First-principles data

DD-RSH-CAM run on zincblende InSb, La_In defect (remark: this method missed its lab check) finished: only stable charge = 0.00 e
transition-state theory on ωB97M-V//r²SCAN+rVV10 run on amorphous HfO2 with 6.7 OH/nm², reaction tBuCOOH → O2CtBu* + H* (by O-H scission; tBuCOOH = pivalic acid), 1.19 nm² cell, gas at 10 Pa (remark: r2SCAN+rVV10 missed its lab check on sticking probabilities; a lower path may exist; an unconfirmed saddle; one patch of a glass that a learned potential made; other bonds change too; with estimated vibrations) finished: log10 of the rate constant of the reaction from the adsorbed state in s⁻¹ (250 °C) = 10.8
scalar-relativistic r²SCAN run on an isolated pair of neutral Sb and Os atoms, lowest electronic state found, relative to the separate atoms (remark: not checked against measurements) finished: interaction energy (0.4 Å apart) = 8420.5 eV, interaction energy (0.45 Å apart) = 5839.1 eV, interaction energy (0.5 Å apart) = 4183.9 eV, interaction energy (0.6 Å apart) = 2304.4 eV, interaction energy (0.7 Å apart) = 1322.3 eV, interaction energy (0.8 Å apart) = 780.3 eV
binary-encounter-Bethe (BEB) theory on Hartree-Fock orbitals with an ωB97M-V threshold run on gaseous MoClBr2, name: dibromochloromolybdenum (remark: not checked against measurements; Hartree-Fock's electronic state may differ from DFT's) finished: total electron-impact ionization cross section at 10 eV = 0.0729 Å², total electron-impact ionization cross section at 12 eV = 0.326 Å², total electron-impact ionization cross section at 15 eV = 2.26 Å², total electron-impact ionization cross section at 20 eV = 6.15 Å², total electron-impact ionization cross section at 30 eV = 10.8 Å², total electron-impact ionization cross section at 50 eV = 14.1 Å²
HSE06 on r²SCAN geometries run on amorphous In-Ga-Zn oxide (In:Ga:Zn = 1:3:2), O atom (bonded to 2 Ga and 1 Zn; 3.61 Å from the defect) at interstitial H (charge -1; as H on metal; nearest metals Ga at 1.5 Å, Zn at 2.6 Å, Ga at 3.0 Å, Ga at 3.0 Å and Ga at 3.1 Å) (remark: such values missed their lab check; a learned potential made the glass; usually not the lowest form at this charge) finished: quadrupole coupling C_Q of ¹⁷O = 5.07 MHz
r²SCAN+rVV10 run on clean TiN(100), etch step *NH + HCl(g) → Cl (on 1 Ti) + *NH-H (HCl splitting its H-Cl bond; once the site has reacted with 1 HCl), 1.16 nm² cell (remark: not checked against measurements; a barrierless path may exist) finished: activation barrier (from the adsorbed state) = 0.50 eV, transition-state energy (relative to the separated reactants) = -0.13 eV, reverse barrier = 0.43 eV
r²SCAN+rVV10 run on CoCl2 (10-14) surface, top Co atom (originally bonded to 5 Cl) carrying 1 I (the surface has 1 Cl fewer), 1.49 nm² cell finished: Bader charge of the Co atom = 1.13 e, outward displacement of the Co atom = 0.08 Å, length of the Co atom's shortest bond to the surface = 2.33 Å, number of the Co atom's remaining bonds to the surface = 4
HSEsol run on InGaZnO4 (space group No. 10), Li_Zn-Zn_Ga complex, with its cations ordered, in its lowest form at each charge (remark: not checked against measurements) finished: relaxation volume (charge -1, Fermi level at the valence band top) = 0.9 Å³, relaxation volume (charge -1, Fermi level at the conduction band bottom) = -2.7 Å³
r²SCAN+rVV10//rev-vdW-DF2 run on NH adsorbed on the (110) facet of Mo5Si3 with Si as the terminating layer (remark: the same calculation in rev-vdW-DF2 missed its lab check) finished: formation energy (against NH3(g) and H2(g)) = -0.91 eV
harmonic transition-state theory on r²SCAN+rVV10//rev-vdW-DF2 run on Cl-precovered Rh(111) (4.0 × 10¹⁴ Cl cm⁻²): O2* → 2 O*, 1.01 nm² cell (remark: the same calculation in rev-vdW-DF2 missed its lab check on clean surfaces' barriers; the slab's lower magnetic state isn't used) finished: log10 of the forward rate constant in s⁻¹ (200 °C) = 10.5, log10 of the forward rate constant in s⁻¹ (300 °C) = 10.9, log10 of the forward rate constant in s⁻¹ (400 °C) = 11.2, log10 of the backward rate constant in s⁻¹ (300 °C, per site at unit coverages) = -9.4
rev-vdW-DF2//r²SCAN+rVV10 run on amorphous TiO2 with 4.1 OH per nm², H2 adsorbed on a full inhibitor layer of butanethiol (bound by BuSH + OH* → C4H9S* + H2O; 2.7 per nm²), 1.46 nm² cell (remark: r2SCAN+rVV10 missed its lab check on layers' densities and losses; one patch of a glass that a learned potential made) finished: molecular adsorption energy (negative if bound) = -0.12 eV
rev-vdW-DF2//r²SCAN+rVV10 run on bare (0001) face of ruthenium, reaction HfCp2Cl2 → Hf(C5H5)2Cl* + Cl* (HfCp2Cl2 = dichlorobis(cyclopentadienyl)hafnium) at a full inhibitor layer of butanethiol (bound by BuSH → C4H9S* + ½ H2; 5.7 per nm²), less one molecule per cell,, 1.57 nm² cell (remark: not checked against measurements; a product has no bond to the surface, and might desorb) finished: reaction energy (from the separated reactants to the adsorbed products) = 0.54 eV
r²SCAN+rVV10//rev-vdW-DF2 run on reaction Ta(NH2)Cp(CO)* → Ta(NH2)(Cp)* + CO* on N-terminated ε-TaN(10-11) (remark: the same calculation in rev-vdW-DF2 missed its lab check) finished: activation barrier from the adsorbed reactant = 1.79 eV
r²SCAN+rVV10 run on Ba-substituted polar orthorhombic ZrO2 with Ba on 3.12% of cation sites and 1.56% of the O sites vacant to compensate it, (001) film at -1% biaxial strain, one quasi-random Zr31BaO63 cell, single domain, axis 1 the long one and 3 along the polarization as counted from fluorite (remark: not checked against measurements) finished: elastic constant C44 = 87 GPa, elastic constant C55 = 89 GPa, elastic constant C66 = 122 GPa
HISS run on hydrogen interstitial (H_i) in a-In-Ga-Zn-O with In:Ga:Zn = 1:1:4, 156-atom sample no. 4, Fermi level at the conduction band minimum, against ½H2 (remark: a learned potential made the glass; not checked against measurements; includes a lasting rearrangement of the glass) finished: formation energy at the most stable site (charge -1, as a hydroxyl beside two trapped electrons) = -1.42 eV
HSE06 run on 4H-SiC (space group No. 186), F_C-P_Si complex, 4H polytype, charge +1, spin 1/2, on the hexagonal site of Si and the quasi-cubic site of C, about C1 symmetry, nucleus: C with 1 P at 1.87 Å and 3 Si at 1.88 to 1.91 Å, 4.88 Å from the atom with the most spin finished: isotropic ¹³C hyperfine coupling a = 30.7 MHz, axial ¹³C hyperfine coupling b (A∥ = a + 2b) = 2.30 MHz, net spin on the atom (in its Voronoi cell) = 0.029 electrons, net s spin on the atom (in its PAW sphere) = 0.004 electrons, net p spin on the atom (in its PAW sphere) = 0.012 electrons
HSE06 on r²SCAN+rVV10 geometries run on layered hexagonal polymorph of AlN (kept unbuckled) with lanthanum on 16.7% of all metal sites (those of one basal plane filled before the adjacent plane is started), stress-free, Al40La8N48 cell (remark: not checked against measurements) finished: energy relative to the wurtzite phase = 373.3 meV per formula unit
rev-vdW-DF2 run on substitutional O on one S site with an adjacent S vacancy on the opposite side of free-standing monolayer 2H-MoS2 (remark: not checked against measurements) finished: formation energy when neutral (from O2 gas and α-S) = 1.37 eV
GGA-PBEsol run on (110)-oriented silicon with hydrogen surface termination outside the reaction site, band of the Si-H stretch of SiH bonded to three Si (3 modes per cell) at the reacting site before the step SiHCl3(g) → SiHCl2* + Cl* (at two bonded surface atoms (bare Si and bare Si)), 1.3 nm² cell (remark: not checked against measurements) finished: infrared intensity (per cell, field normal to the surface) = 21 km/mol
r²SCAN+rVV10 run on Al2SiO5 glass, one Ar atom, at one cell's lowest site, centred 2.45 Å from the nearest atom of the undisturbed glass, closest contact Ar to O 2.71 Å (remark: not checked against measurements; a learned potential made the glass) finished: solution energy (from the free gas, negative if bound) = 0.74 eV, zero-point correction to the solution energy = 0.03 eV
PBEsol on HSE06 geometries run on monoclinic ZrO2, Cu_Zr defect, charge +2, spin 3/2, about C1 symmetry, nucleus: Cu with 4 O at 1.80 to 1.84 Å, part of the defect, 1.84 Å from the atom with the most spin (remark: a lower, rearranged state exists; the ground state is unsure) finished: net spin on the atom (in its Voronoi cell) = 0.059 electrons
r²SCAN+rVV10//rev-vdW-DF2 run on cyclo[CH2CHCHCHCHCH](ad) → C6H6(ad) + H(ad) on cobalt (0001) (remark: the same calculation in rev-vdW-DF2 missed its lab check) finished: activation barrier from the adsorbed reactant = 0.49 eV
rev-vdW-DF2 run on the transition state for diffusion of O into the Al/Ni-terminated NiAl(110) surface, the most weakly bound atom of an adsorbed layer of 10.0 O atoms/nm² (7 per cell), with the others left on the surface, between its most stable site on the surface and that up to 2.15 Å deep (remark: the saddle leads to a state with another adatom moved) finished: largest displacement of a host atom (in the cell, from all its O atoms together) = 1.48 Å, strain energy of the host lattice (in the cell, from all its O atoms together) = 5.95 eV
r²SCAN run on N on O's site in amorphous In-Ga-Zn oxide (In:Ga:Zn = 4:2:3), charge -1, as a nitride ion, with N bonded to Zn at 1.90 Å, In at 2.07 Å, In at 2.17 Å, In at 2.43 Å (remark: a learned potential made the glass) finished: highest harmonic wavenumber of the defect's atoms, with the host held = 620 cm-1, Bader charge of that N = -1.51 e
PBE0-D3(BJ) run on gaseous RuH2(PF3)4 finished: dipole moment = 0.02 D, HOMO energy = -8.70 eV, calculated HOMO-LUMO gap = 7.97 eV, zero-point energy = 154.5 kJ/mol, standard entropy at 298 K = 637 J/(mol K)
CCSD(T)//ωB97X-D3(BJ) run on the gas-phase dissociative electron attachment e⁻ + Si(NH2)(OMe) → Si(NH2) + OCH3⁻ (remark: not checked against measurements) finished: thermochemical threshold energy at 0 K = 3.10 eV
LDA run on oxygen-doped wurtzite Ga0.75Sc0.25N (6.25% of the anion sites) with 2.08% compensating cation vacancies, stress-free, one quasi-random Ga35Sc12N45O3 cell, uniform polarization reversal through the layered hexagonal structure finished: spontaneous polarization (half the charge switched along c) = 119.2 μC/cm²
r²SCAN+rVV10 on rev-vdW-DF2 geometries run on clean alpha-Al2O3 (0001), ordered monolayer of the phosphonic acid C2H7O3P (R-PO(OH)2 → RPO3H* + H*, R = ethyl, H* on a surface anion), 2.56 molecules per nm², 1 per cell (remark: this kind of calculation missed its lab check; such changes were mostly too negative; protons moved, so the layer isn't quite the equation's product; includes a rearrangement of the surface) finished: change in work function on coating (the step in the vacuum level, with no band bending) = -0.39 eV
transition-state theory on r²SCAN+rVV10 run on bare (110) face of tungsten, Mo(CO)6 adsorbed on a full inhibitor layer of trimethylamine (bound by NMe3 → C3H8N* + ½ H2; 3.4 per nm²), 1.48 nm² cell, gas at 10 Pa (remark: not checked against measurements; with estimated vibrations) finished: log10 of the equilibrium fractional coverage by the intact molecule, ignoring reactions (250 °C) = -8.6
HSE06 ΔSCF on r²SCAN+rVV10 geometries run on α-cristobalite SiO2(101) with 4.9 single silanols per nm², C atom (in a molecule with no bond to the surface; bonded to 2 H, N and C; one of 2 alike) of intact adsorbed SiMe3(NEt2), coverage 0.61 per nm² (remark: its lab check passed, but had no case like this) finished: core-level C 1s binding energy (from the vacuum level of the adsorbate-free surface, calibrated to one measured line) = 291.11 eV
r²SCAN + Boltzmann transport with a constant mean free path run on Nb7P4 (space group No. 12), r2SCAN structure, axes b < c < a (remark: this method missed its lab check) finished: ordinary weak-field Hall coefficient at 295 K (negative if electron-like) (averaged over directions) = -2.86 ×10⁻¹⁰ m³/C
ωB97M-V//ωB97X-D3(BJ) run on the gas-phase insertion Ti(CH3)Cl3 + SiH2 → Ti(SiH2CH3)Cl3 finished: Eckart tunneling factor at the highest transition state (100 °C) = 1, Eckart tunneling factor at the highest transition state (200 °C) = 1, Eckart tunneling factor at the highest transition state (300 °C) = 1, Eckart tunneling factor at the highest transition state (400 °C) = 1